Computed values

| Compound | System | Theory | Remark | Change in ionisation energy from the bare film (from the bulk band edge, mean of both faces) [eV] |
|---|---|---|---|---|
| freestanding HfO₂ membrane with (101) faces and 8 cation layers, derived from the polar oIII polymorph (Pca2_1) | polar axis c, with 2 × (F⁻ added on the positive face and O replaced by F on the negative face) per 36 Å² cell | r2SCAN+rVV10 | not checked against measurements; the bare film is only metastable; it may have no barrier to the lower form; only metastable | 0.87 |